Relaxed structures from a DFT study of Al(CH3)3 adsorbed on Al-terminated RuAl(100) precovered with 1.9 chd per nm²

They can include metastable forms and reference structures, such as a clean host or a free molecule. Learned potentials proposed many of the starting structures, and made any amorphous part.

A slab (Al73C21H33Ru54), relaxed in rev-vdW-DF2 with the first 72 atoms held:
181
Lattice="12.6974 0 0 0 12.6974 0 0 0 27.5" pbc="T T F"
Al 0 0 6
Al 4.233 0 6
Al 8.465 0 6
Al 2.116 2.116 6
Al 6.349 2.116 6
Al 10.581 2.116 6
Al 0 4.233 6
Al 4.233 4.233 6
Al 8.465 4.233 6
Al 2.116 6.349 6
Al 6.349 6.349 6
Al 10.581 6.349 6
Al 0 8.465 6
Al 4.233 8.465 6
Al 8.465 8.465 6
Al 2.116 10.581 6
Al 6.349 10.581 6
Al 10.581 10.581 6
Ru 2.116 0 7.496
Ru 6.349 0 7.496
Ru 10.581 0 7.496
Ru 0 2.116 7.496
Ru 4.233 2.116 7.496
Ru 8.465 2.116 7.496
Ru 2.116 4.233 7.496
Ru 6.349 4.233 7.496
Ru 10.581 4.233 7.496
Ru 0 6.349 7.496
Ru 4.233 6.349 7.496
Ru 8.465 6.349 7.496
Ru 2.116 8.465 7.496
Ru 6.349 8.465 7.496
Ru 10.581 8.465 7.496
Ru 0 10.581 7.496
Ru 4.233 10.581 7.496
Ru 8.465 10.581 7.496
Al 0 0 8.993
Al 4.233 0 8.993
Al 8.465 0 8.993
Al 2.116 2.116 8.993
Al 6.349 2.116 8.993
Al 10.581 2.116 8.993
Al 0 4.233 8.993
Al 4.233 4.233 8.993
Al 8.465 4.233 8.993
Al 2.116 6.349 8.993
Al 6.349 6.349 8.993
Al 10.581 6.349 8.993
Al 0 8.465 8.993
Al 4.233 8.465 8.993
Al 8.465 8.465 8.993
Al 2.116 10.581 8.993
Al 6.349 10.581 8.993
Al 10.581 10.581 8.993
Ru 2.116 0 10.489
Ru 6.349 0 10.489
Ru 10.581 0 10.489
Ru 0 2.116 10.489
Ru 4.233 2.116 10.489
Ru 8.465 2.116 10.489
Ru 2.116 4.233 10.489
Ru 6.349 4.233 10.489
Ru 10.581 4.233 10.489
Ru 0 6.349 10.489
Ru 4.233 6.349 10.489
Ru 8.465 6.349 10.489
Ru 2.116 8.465 10.489
Ru 6.349 8.465 10.489
Ru 10.581 8.465 10.489
Ru 0 10.581 10.489
Ru 4.233 10.581 10.489
Ru 8.465 10.581 10.489
Al 4.249 4.22 11.948
Al 6.344 6.355 11.945
Al 0.023 0.004 11.955
Al 2.114 2.107 11.973
Al 6.354 2.106 11.965
Al 10.583 2.124 11.973
Al 8.466 4.227 11.965
Al 12.675 4.231 11.953
Al 2.104 6.357 11.954
Al 10.598 6.351 11.982
Al 4.243 8.5 11.978
Al 8.467 8.467 11.97
Al 12.691 8.458 11.953
Al 2.146 10.592 11.989
Al 6.339 10.584 12.002
Al 10.563 10.578 11.955
Al 4.222 12.671 12.002
Al 8.447 12.691 11.967
Ru 2.121 4.244 13.444
Ru 10.594 12.693 13.449
Ru 0.001 2.098 13.504
Ru 4.206 2.135 13.515
Ru 8.501 2.159 13.539
Ru 6.362 4.233 13.51
Ru 10.544 4.203 13.539
Ru 4.203 6.318 13.469
Ru 8.478 6.34 13.457
Ru 0.013 6.351 13.518
Ru 2.117 8.426 13.514
Ru 6.393 8.482 13.522
Ru 10.557 8.507 13.532
Ru 12.648 10.593 13.468
Ru 6.329 12.682 13.524
Ru 2.112 0.056 13.572
Ru 8.513 10.524 13.578
Ru 4.256 10.598 13.826
Al 8.48 0.002 14.699
Al 6.362 2.119 14.736
Al 12.684 4.222 14.7
Al 6.345 6.359 14.7
Al 4.254 8.35 14.745
Al 12.68 8.475 14.741
Al 2 10.575 14.719
Al 4.219 4.237 14.842
Al 10.58 6.355 14.832
Al 12.677 0 14.851
Al 4.21 0.142 14.92
Al 6.499 10.571 14.939
Al 10.602 2.035 14.991
Al 2.083 2.246 14.998
Al 8.459 4.308 15.005
Al 2.101 6.272 15.001
Al 8.498 8.333 15.043
Al 10.585 10.672 15.051
Al 4.402 10.746 16.472
H 8.731 0.463 16.685
H 0.151 3.764 16.673
H 6.601 5.794 16.666
H 4.269 1.037 16.942
C 2.401 5.883 17.021
H 7.314 10 17.017
C 10.702 1.402 17.062
C 2.166 2.928 17.063
C 8.564 4.885 17.072
C 3.584 5 17.114
C 10.014 6.929 17.092
C 8.834 7.846 17.059
C 10.98 11.137 17.059
C 12.156 12.048 17.084
C 11.993 0.723 17.155
C 3.452 3.628 17.179
C 9.855 5.558 17.178
C 6.434 10.649 17.158
C 4.077 12.681 17.213
H 0.189 1.335 17.295
H 10.745 4.937 17.325
H 4.572 5.435 17.289
H 11.011 7.345 17.278
H 0.462 11.641 17.256
H 4.35 3.035 17.384
H 2.645 6.871 17.443
H 6.8 11.652 17.423
C 9.516 0.525 17.491
C 0.954 3.79 17.466
C 7.371 5.756 17.486
H 9.133 8.8 17.53
H 11.268 10.166 17.505
H 10.729 2.36 17.608
H 8.579 3.915 17.594
H 2.299 9.582 17.594
H 3.037 12.649 17.574
H 2.201 1.998 17.651
H 0.322 5.851 17.712
C 1.246 5.256 17.824
C 3.381 9.661 17.797
C 7.706 7.2 17.894
H 6.782 7.803 17.853
H 3.758 8.624 17.864
C 9.882 11.793 17.925
H 8.972 11.175 17.951
H 5.975 10.217 18.068
H 4.746 12.525 18.078
H 8.955 1.023 18.303
H 0.425 3.318 18.313
H 6.809 5.265 18.3
H 3.497 10.108 18.801
H 1.509 5.292 18.898
H 8.023 7.183 18.955
H 10.251 11.849 18.968

A slab (Al73C21H33Ru54), relaxed in rev-vdW-DF2 with the first 72 atoms held:
181
Lattice="12.6974 0 0 0 12.6974 0 0 0 27.5" pbc="T T F"
Al 0 0 6
Al 4.233 0 6
Al 8.465 0 6
Al 2.116 2.116 6
Al 6.349 2.116 6
Al 10.581 2.116 6
Al 0 4.233 6
Al 4.233 4.233 6
Al 8.465 4.233 6
Al 2.116 6.349 6
Al 6.349 6.349 6
Al 10.581 6.349 6
Al 0 8.465 6
Al 4.233 8.465 6
Al 8.465 8.465 6
Al 2.116 10.581 6
Al 6.349 10.581 6
Al 10.581 10.581 6
Ru 2.116 0 7.496
Ru 6.349 0 7.496
Ru 10.581 0 7.496
Ru 0 2.116 7.496
Ru 4.233 2.116 7.496
Ru 8.465 2.116 7.496
Ru 2.116 4.233 7.496
Ru 6.349 4.233 7.496
Ru 10.581 4.233 7.496
Ru 0 6.349 7.496
Ru 4.233 6.349 7.496
Ru 8.465 6.349 7.496
Ru 2.116 8.465 7.496
Ru 6.349 8.465 7.496
Ru 10.581 8.465 7.496
Ru 0 10.581 7.496
Ru 4.233 10.581 7.496
Ru 8.465 10.581 7.496
Al 0 0 8.993
Al 4.233 0 8.993
Al 8.465 0 8.993
Al 2.116 2.116 8.993
Al 6.349 2.116 8.993
Al 10.581 2.116 8.993
Al 0 4.233 8.993
Al 4.233 4.233 8.993
Al 8.465 4.233 8.993
Al 2.116 6.349 8.993
Al 6.349 6.349 8.993
Al 10.581 6.349 8.993
Al 0 8.465 8.993
Al 4.233 8.465 8.993
Al 8.465 8.465 8.993
Al 2.116 10.581 8.993
Al 6.349 10.581 8.993
Al 10.581 10.581 8.993
Ru 2.116 0 10.489
Ru 6.349 0 10.489
Ru 10.581 0 10.489
Ru 0 2.116 10.489
Ru 4.233 2.116 10.489
Ru 8.465 2.116 10.489
Ru 2.116 4.233 10.489
Ru 6.349 4.233 10.489
Ru 10.581 4.233 10.489
Ru 0 6.349 10.489
Ru 4.233 6.349 10.489
Ru 8.465 6.349 10.489
Ru 2.116 8.465 10.489
Ru 6.349 8.465 10.489
Ru 10.581 8.465 10.489
Ru 0 10.581 10.489
Ru 4.233 10.581 10.489
Ru 8.465 10.581 10.489
Al 2.124 2.124 11.935
Al 8.486 4.225 11.947
Al 8.47 0 11.968
Al 6.364 2.1 11.965
Al 10.566 2.109 11.984
Al 0.002 4.241 11.971
Al 4.215 4.245 11.951
Al 10.584 6.344 11.968
Al 2.11 6.352 11.964
Al 6.348 6.365 11.974
Al 0.014 8.461 11.976
Al 4.238 8.49 12.001
Al 8.438 8.47 11.951
Al 2.13 10.57 11.969
Al 6.329 10.577 12.024
Al 10.582 10.591 11.959
Al 4.244 12.665 11.973
Al 12.683 12.696 11.96
Ru 6.345 4.225 13.447
Ru 10.59 8.468 13.447
Ru 2.085 0.002 13.461
Ru 4.267 2.147 13.471
Ru 8.458 2.116 13.52
Ru 12.69 2.118 13.455
Ru 2.099 4.229 13.515
Ru 10.623 4.264 13.525
Ru 4.259 6.33 13.515
Ru 8.463 6.346 13.483
Ru 2.109 8.463 13.516
Ru 8.51 10.582 13.513
Ru 12.639 10.616 13.53
Ru 6.356 0.029 13.556
Ru 12.657 6.316 13.55
Ru 6.326 8.431 13.582
Ru 10.625 12.657 13.563
Ru 4.243 10.565 13.808
Al 4.196 0.11 14.737
Al 2.123 2.116 14.696
Al 8.482 4.237 14.701
Al 2.099 6.334 14.732
Al 8.479 8.448 14.715
Al 2 10.604 14.741
Al 8.502 0.013 14.758
Al 10.6 2.129 14.839
Al 4.244 4.23 14.844
Al 12.672 8.465 14.842
Al 4.202 8.329 14.915
Al 6.491 10.588 14.889
Al 0.018 0.101 15.01
Al 6.359 2.198 15.014
Al -0.001 4.149 15.033
Al 6.38 6.244 14.991
Al 10.542 6.425 14.978
Al 10.589 10.476 15.067
Al 4.421 10.424 16.47
H 1.962 1.658 16.672
H 8.301 4.716 16.672
H 8.632 8.043 16.711
H 7.452 10.649 16.835
H 4.081 7.429 16.902
C 6.029 2.631 17.026
C 12.364 3.685 17.037
C 12.686 0.738 17.078
C 11.2 2.755 17.099
C 4.854 3.536 17.1
C 6.302 5.59 17.062
C 10.575 7.019 17.072
C 12.124 8.985 17.076
C 10.976 9.952 17.062
C 11.383 1.387 17.194
C 5.012 4.906 17.181
C 11.892 7.623 17.182
C 3.994 8.489 17.198
C 6.397 10.738 17.156
H 3.858 3.12 17.286
H 10.198 3.156 17.288
H 0.053 6.955 17.322
H 0.439 9.35 17.291
H 10.506 0.75 17.359
H 4.118 5.508 17.378
C 1.17 1.634 17.478
H 5.757 1.652 17.465
H 12.07 4.647 17.492
C 7.502 4.714 17.468
C 9.426 7.942 17.506
H 11.314 10.898 17.521
H 10.537 6.042 17.577
H 6.29 6.541 17.618
H 2.961 8.602 17.566
H 6.317 11.752 17.582
H -0.001 12.48 17.626
H 2.321 11.458 17.691
H 3.662 12.613 17.706
H 8.091 2.645 17.767
C 7.176 3.257 17.845
H 1.721 3.708 17.799
C 3.418 11.538 17.781
C 0.816 3.078 17.863
C 9.867 9.345 17.945
H 6.33 10.003 17.976
H 8.991 10.009 18.003
H 4.68 8.56 18.06
H 1.729 1.164 18.304
H 8.043 5.188 18.306
H 8.852 7.465 18.32
H 3.69 11.218 18.803
H 0.518 3.071 18.93
H 6.888 3.249 18.914
H 10.255 9.256 18.979

A slab (Al73C21H33Ru54), relaxed in rev-vdW-DF2 with the first 72 atoms held:
181
Lattice="12.6974 0 0 0 12.6974 0 0 0 27.5" pbc="T T F"
Al 0 0 6
Al 4.233 0 6
Al 8.465 0 6
Al 2.116 2.116 6
Al 6.349 2.116 6
Al 10.581 2.116 6
Al 0 4.233 6
Al 4.233 4.233 6
Al 8.465 4.233 6
Al 2.116 6.349 6
Al 6.349 6.349 6
Al 10.581 6.349 6
Al 0 8.465 6
Al 4.233 8.465 6
Al 8.465 8.465 6
Al 2.116 10.581 6
Al 6.349 10.581 6
Al 10.581 10.581 6
Ru 2.116 0 7.496
Ru 6.349 0 7.496
Ru 10.581 0 7.496
Ru 0 2.116 7.496
Ru 4.233 2.116 7.496
Ru 8.465 2.116 7.496
Ru 2.116 4.233 7.496
Ru 6.349 4.233 7.496
Ru 10.581 4.233 7.496
Ru 0 6.349 7.496
Ru 4.233 6.349 7.496
Ru 8.465 6.349 7.496
Ru 2.116 8.465 7.496
Ru 6.349 8.465 7.496
Ru 10.581 8.465 7.496
Ru 0 10.581 7.496
Ru 4.233 10.581 7.496
Ru 8.465 10.581 7.496
Al 0 0 8.993
Al 4.233 0 8.993
Al 8.465 0 8.993
Al 2.116 2.116 8.993
Al 6.349 2.116 8.993
Al 10.581 2.116 8.993
Al 0 4.233 8.993
Al 4.233 4.233 8.993
Al 8.465 4.233 8.993
Al 2.116 6.349 8.993
Al 6.349 6.349 8.993
Al 10.581 6.349 8.993
Al 0 8.465 8.993
Al 4.233 8.465 8.993
Al 8.465 8.465 8.993
Al 2.116 10.581 8.993
Al 6.349 10.581 8.993
Al 10.581 10.581 8.993
Ru 2.116 0 10.489
Ru 6.349 0 10.489
Ru 10.581 0 10.489
Ru 0 2.116 10.489
Ru 4.233 2.116 10.489
Ru 8.465 2.116 10.489
Ru 2.116 4.233 10.489
Ru 6.349 4.233 10.489
Ru 10.581 4.233 10.489
Ru 0 6.349 10.489
Ru 4.233 6.349 10.489
Ru 8.465 6.349 10.489
Ru 2.116 8.465 10.489
Ru 6.349 8.465 10.489
Ru 10.581 8.465 10.489
Ru 0 10.581 10.489
Ru 4.233 10.581 10.489
Ru 8.465 10.581 10.489
Al 8.457 8.485 11.946
Al 12.693 8.457 11.945
Al 8.49 0.013 12.002
Al 12.676 0.005 11.977
Al 2.106 2.119 11.981
Al 6.361 2.118 11.97
Al 10.574 2.093 11.993
Al 0.006 4.233 11.964
Al 4.222 4.248 11.952
Al 8.466 4.209 11.957
Al 2.117 6.329 11.997
Al 6.345 6.344 11.966
Al 10.603 6.351 11.959
Al 4.24 8.47 11.957
Al 2.112 10.584 11.967
Al 6.347 10.58 11.966
Al 10.582 10.607 11.992
Al 4.234 12.681 11.954
Ru 4.221 2.108 13.442
Ru 8.473 6.338 13.445
Ru 6.325 0.028 13.508
Ru 0.043 2.121 13.521
Ru 6.363 4.233 13.487
Ru 10.566 4.281 13.497
Ru 4.264 6.37 13.513
Ru 6.328 8.428 13.512
Ru 10.576 8.437 13.492
Ru 2.131 8.455 13.451
Ru 0.012 10.576 13.501
Ru 4.191 10.579 13.529
Ru 8.48 10.606 13.528
Ru 2.151 12.671 13.519
Ru 8.413 2.125 13.573
Ru 2.113 4.246 13.556
Ru 12.694 6.333 13.552
Ru 10.567 12.685 13.812
Al 10.587 2.23 14.735
Al 4.249 4.242 14.704
Al 0.02 8.447 14.704
Al 8.441 8.458 14.703
Al 6.331 10.568 14.713
Al 12.691 4.23 14.788
Al 0.111 12.692 14.759
Al 4.234 0.013 14.857
Al 8.321 0.026 14.912
Al 8.443 4.26 14.857
Al 4.214 8.461 14.86
Al 10.611 10.441 14.894
Al 2.203 2.116 15.003
Al 6.224 2.154 14.987
Al 6.437 6.321 15
Al 2.159 6.417 15.012
Al 10.513 6.374 14.989
Al 2.086 10.478 14.996
Al 10.409 12.525 16.461
H 4.657 4.062 16.679
H 8.992 8.282 16.655
H 0.216 8.776 16.682
H 10.885 9.503 16.847
H 7.409 -0.001 16.909
C 2.612 1.78 17.018
C 6.942 6.012 17.019
C 2.573 6.886 17.009
C 3.518 0.613 17.099
C 5.557 2.071 17.059
C 7.871 4.846 17.083
C 9.904 6.31 17.062
C 3.699 7.867 17.068
C 2.13 9.814 17.09
C 8.464 0.171 17.183
C 4.887 0.774 17.175
C 9.241 5.017 17.18
C 3.457 9.224 17.193
C 10.675 10.543 17.155
H 7.468 3.848 17.278
H 9.866 4.133 17.343
H 4.716 7.51 17.26
H 3.108 12.313 17.277
H 1.628 1.508 17.436
H 2.926 5.927 17.43
H 4.309 9.895 17.358
H 5.496 12.583 17.377
H 8.515 1.211 17.543
C 4.672 3.26 17.471
H 5.988 5.72 17.49
C 9.014 7.495 17.461
C 0.998 8.857 17.489
H 11.452 1.966 17.635
H 6.493 2.055 17.637
H 10.866 6.31 17.599
H 2.067 10.757 17.654
H 12.515 0.57 17.829
C 11.454 0.874 17.797
C 3.22 2.925 17.848
H 2.602 3.836 17.773
H 0.542 6.769 17.83
C 7.563 7.161 17.84
H 6.955 8.081 17.766
H 9.787 10.452 17.8
H 11.544 10.799 17.783
C 1.423 7.433 17.874
H 8.603 12.199 18.05
H 5.145 3.802 18.309
H 9.484 8.05 18.291
H 0.413 9.296 18.314
H 11.037 0.691 18.804
H 3.211 2.628 18.914
H 7.555 6.868 18.907
H 1.749 7.455 18.933

A slab (Al73C21H33Ru54), relaxed in rev-vdW-DF2 with the first 72 atoms held:
181
Lattice="12.6974 0 0 0 12.6974 0 0 0 27.5" pbc="T T F"
Al 0 0 6
Al 4.233 0 6
Al 8.465 0 6
Al 2.116 2.116 6
Al 6.349 2.116 6
Al 10.581 2.116 6
Al 0 4.233 6
Al 4.233 4.233 6
Al 8.465 4.233 6
Al 2.116 6.349 6
Al 6.349 6.349 6
Al 10.581 6.349 6
Al 0 8.465 6
Al 4.233 8.465 6
Al 8.465 8.465 6
Al 2.116 10.581 6
Al 6.349 10.581 6
Al 10.581 10.581 6
Ru 2.116 0 7.496
Ru 6.349 0 7.496
Ru 10.581 0 7.496
Ru 0 2.116 7.496
Ru 4.233 2.116 7.496
Ru 8.465 2.116 7.496
Ru 2.116 4.233 7.496
Ru 6.349 4.233 7.496
Ru 10.581 4.233 7.496
Ru 0 6.349 7.496
Ru 4.233 6.349 7.496
Ru 8.465 6.349 7.496
Ru 2.116 8.465 7.496
Ru 6.349 8.465 7.496
Ru 10.581 8.465 7.496
Ru 0 10.581 7.496
Ru 4.233 10.581 7.496
Ru 8.465 10.581 7.496
Al 0 0 8.993
Al 4.233 0 8.993
Al 8.465 0 8.993
Al 2.116 2.116 8.993
Al 6.349 2.116 8.993
Al 10.581 2.116 8.993
Al 0 4.233 8.993
Al 4.233 4.233 8.993
Al 8.465 4.233 8.993
Al 2.116 6.349 8.993
Al 6.349 6.349 8.993
Al 10.581 6.349 8.993
Al 0 8.465 8.993
Al 4.233 8.465 8.993
Al 8.465 8.465 8.993
Al 2.116 10.581 8.993
Al 6.349 10.581 8.993
Al 10.581 10.581 8.993
Ru 2.116 0 10.489
Ru 6.349 0 10.489
Ru 10.581 0 10.489
Ru 0 2.116 10.489
Ru 4.233 2.116 10.489
Ru 8.465 2.116 10.489
Ru 2.116 4.233 10.489
Ru 6.349 4.233 10.489
Ru 10.581 4.233 10.489
Ru 0 6.349 10.489
Ru 4.233 6.349 10.489
Ru 8.465 6.349 10.489
Ru 2.116 8.465 10.489
Ru 6.349 8.465 10.489
Ru 10.581 8.465 10.489
Ru 0 10.581 10.489
Ru 4.233 10.581 10.489
Ru 8.465 10.581 10.489
Al 4.222 8.47 11.946
Al -0.001 0.011 11.975
Al 2.102 2.114 11.962
Al 6.343 2.113 11.965
Al 10.6 2.119 11.963
Al 4.246 4.229 11.955
Al 8.455 4.241 11.973
Al 12.694 4.231 11.975
Al 2.111 6.344 11.955
Al 6.359 6.341 11.971
Al 10.575 6.351 11.969
Al 8.484 8.462 11.983
Al 12.688 8.457 11.967
Al 2.138 10.586 11.963
Al 6.348 10.584 11.971
Al 10.561 10.582 11.959
Al 4.241 12.694 11.965
Al 8.465 12.695 11.978
Ru 10.587 0.024 13.513
Ru 4.229 2.118 13.5
Ru 8.475 2.123 13.459
Ru 2.119 4.229 13.52
Ru 10.553 4.222 13.502
Ru 4.255 6.341 13.493
Ru 2.084 8.474 13.493
Ru 6.356 8.464 13.46
Ru 10.603 8.464 13.535
Ru 0.009 10.582 13.454
Ru 4.257 10.582 13.538
Ru 8.427 10.618 13.538
Ru 2.098 12.684 13.519
Ru 12.684 2.077 13.582
Ru 6.378 4.273 13.577
Ru 8.436 6.31 13.557
Ru 0.003 6.39 13.559
Ru 6.383 12.643 13.564
Al 6.368 2.109 14.718
Al 12.673 4.237 14.742
Al 4.222 8.462 14.705
Al 10.569 10.6 14.71
Al 2.115 2.096 14.776
Al 4.251 4.238 14.769
Al 10.559 6.339 14.767
Al 2.143 6.37 14.752
Al 8.459 8.47 14.803
Al 2.111 10.568 14.847
Al 4.239 12.695 14.755
Al 10.547 2.12 14.874
Al 8.492 0.083 15.007
Al 8.46 4.156 15.041
Al 6.333 6.442 15.007
Al 0 8.568 15.035
Al 12.686 12.599 15
Al 6.36 10.478 15.063
H 6.555 1.527 16.66
H 4.361 7.937 16.671
H 10.804 11.13 16.698
C 0.36 9.026 17.036
C 8.58 0.734 17.056
C 9.945 2.848 17.13
C 8.745 3.71 17.062
C 6.341 7.035 17.061
C 7.824 9.064 17.137
C 1.543 9.923 17.09
C 6.669 9.989 17.088
C 0.114 11.987 17.059
C 9.846 1.47 17.168
H 8.527 7.036 17.21
C 7.645 7.685 17.185
H 8.838 9.471 17.233
C 1.401 11.297 17.162
H 10.759 0.895 17.34
H 10.928 3.301 17.301
H 2.536 9.498 17.271
H 2.297 11.906 17.324
C 7.348 1.559 17.462
H 8.976 4.686 17.524
C 5.155 7.918 17.473
H 0.627 8.049 17.479
C 11.611 11.126 17.488
H 0.157 0.246 17.606
H 6.338 6.069 17.59
H 6.95 10.952 17.55
H 8.643 12.489 17.625
H 6.659 3.596 17.742
C 7.601 3.03 17.846
H 11.002 9.072 17.788
H 4.592 9.996 17.776
C 5.495 9.367 17.87
C 11.925 9.668 17.861
H 6.818 1.056 18.29
H 10.576 6.962 18.257
H 4.603 7.438 18.301
H 11.087 11.603 18.335
H 7.862 3.055 18.922
H 5.755 9.365 18.945
H 12.216 9.65 18.928
C 10.183 6.837 19.282
H 9.99 5.76 19.424
H 9.54 10.334 19.618
Al 8.556 7.906 19.7
H 6.883 5.923 19.966
H 11.013 7.109 19.957
H 7.809 10.386 20.026
C 8.742 9.817 20.175
H 6.075 7.444 20.422
C 7.032 6.901 20.453
H 8.996 9.906 21.246
H 7.242 6.693 21.518
